Simulation summary

compound; system; method; remark; result
bare Ru(0001) surface; "reaction RuO4 → RuO3* + O* at a full inhibitor layer of octylphosphonic acid (bound by OctPO3H2 → PC8H18O3* + ½ H2; 5.7 per nm²), less one molecule per cell,, lateral cell area: 1.57 nm²"; r2SCAN+rVV10; "not checked against measurements; a structure isn't fully relaxed; from a constrained structure, not a true saddle; other bonds change too; the reference layer relaxed to a lower form; the top may be a constrained point on the way into the layer"; "TS energy relative to separated reactants -1.07 eV; transition-state destabilization by the inhibitor (positive if raised), inhibited minus uninhibited surface at their respective best sites 4.19 eV"
bare TiN(100) slab; "reaction [C4H9S]* + LaCp3 → C5H5* + [C4H9S]La(C5H5)2 (LaCp3 = tris(cyclopentadienyl)lanthanum) at a full inhibitor layer of butanethiol (bound by BuSH → C4H9S* + ½ H2; 5.6 per nm²), lateral cell area: 1.78 nm²"; r2SCAN+rVV10; "not checked against measurements; an inhibitor lifts off the surface, over an unknown barrier; from a constrained structure, not a true saddle; the reference layer relaxed to a lower form"; "TS energy relative to separated reactants 3.95 eV; activation barrier relative to the adsorbed state 4.67 eV"
bare W(110); "reaction Ru(tmm)(CO)3 → Ru(tmm)(CO)2* + CO* (Ru(tmm)(CO)3 = tricarbonyl(trimethylenemethane)ruthenium) at a full inhibitor layer of butanethiol (bound by BuSH → C4H9S* + ½ H2; 6.1 per nm²), 1.48 nm² cell"; optB88-vdW//r2SCAN+rVV10; "not checked against measurements; the inhibitors move aside, over an unknown barrier; the top may be a constrained point on the way into the layer"; "TS energy relative to separated reactants 6.00 eV; transition-state destabilization by the inhibitor (positive if raised), inhibited minus uninhibited surface at their respective best sites 10.56 eV"
monoclinic HfO2(001) (aminated, bridging NH2: 3.8 nm⁻², bridging OH: 3.8 nm⁻²); reaction O-H* + SiMe3(NMe2) → O-SiMe3* + HNMe2 (SiMe3(NMe2) = (dimethylamino)trimethylsilane), lateral cell area: 1.06 nm²; HSE06-D3(BJ)//r2SCAN+rVV10; "r2SCAN+rVV10 missed its lab check on barriers; an approximate top, which may be no true saddle; the slab has a lower form"; TS energy relative to separated reactants 1.19 eV
bare Cu(111) surface; "reaction Ru(tmm)(CO)3 → Ru(tmm)(CO)2* + CO* (Ru(tmm)(CO)3 = tricarbonyl(trimethylenemethane)ruthenium) at a full inhibitor layer of 1,2,4-triazole (bound by triazole → C2H2N3* + ½ H2; 5.4 per nm²), lateral cell area: 1.48 nm²"; r2SCAN+rVV10; "not checked against measurements; a spectator ligand has slipped on or left its metal; the inhibitors move aside, over an unknown barrier"; "TS energy relative to separated reactants 1.74 eV; activation barrier relative to the adsorbed state 2.20 eV; transition-state destabilization by the inhibitor (positive if raised), inhibited minus uninhibited surface at their respective best sites 2.36 eV"
methylated a-SiO2 representing SiOCH, with surface densities of 2.8 nm⁻² for Si-CH3 and 1.4 nm⁻² for OH; "reaction O-H* + Cu(dmap)2 → O-Cu(dmap)* + Hdmap (Cu(dmap)2 = bis(1-dimethylamino-2-propoxo)copper) at a full inhibitor layer of (dimethylamino)trimethylsilane (bound by SiMe3(NMe2) + H* → SiC3H9* + C2H7N; 0.7 per nm²), lateral cell area: 1.45 nm²"; rev-vdW-DF2//r2SCAN+rVV10; "not checked against measurements; one patch of a glass that a learned potential made; the slab may have a lower form"; "TS energy relative to separated reactants -0.16 eV; activation barrier relative to the adsorbed state 0.63 eV; transition-state destabilization by the inhibitor (positive if raised), inhibited minus uninhibited surface at their respective best sites 0.69 eV; final-state energy with products adsorbed, relative to reactants at infinite separation -0.34 eV; reaction energy to the fully separated products, referenced to the separated reactants 0.64 eV"